Calculated properties

Within LDA, TaSnSe4 [P2/m, monoclinic] (remark: doubtful: it includes the strain energy of another functional's geometry) is found to have a formation energy of -0.53 eV per atom.
YPd2Si2 [I4/mmm] was studied in PBEsol, where its formation energy equals -1.02 eV per atom.
SrSnTi2O6 [Fm-3m] was studied in r2SCAN (remark: doubtful: it includes the strain energy of another functional's geometry), where its formation energy equals -2.93 eV per atom.
Within r2SCAN, La2TiVO6 [P4/mmm, tetragonal] (remark: doubtful: it includes the strain energy of another functional's geometry) is found to have a formation energy of -3.42 eV per atom.
Within PBEsol, Ca2SbNbTe6 [P-3m1] is found to have a formation energy of -0.41 eV per atom.
Within PBE, PbSi5C6 [P3m1] is found to have a formation energy of 0.17 eV per atom.
CsHfBr3 [P63/mmc, hexagonal] was studied in PBE (remark: doubtful: it includes the strain energy of another functional's geometry), where its formation energy equals -1.34 eV per atom.
Within PBEsol, YAg2P2 [I4/mmm, tetragonal] is found to have a formation energy of -0.51 eV per atom.